PbSb2O6-type SrSb2O6
functional: G0W0 with the Bethe-Salpeter equation (from r2SCAN)
lowest zero-momentum exciton energy E_X (G0W0/BSE): 5.36 eV
theoretical excitonic binding energy entering the optical bandgap: 0.58 eV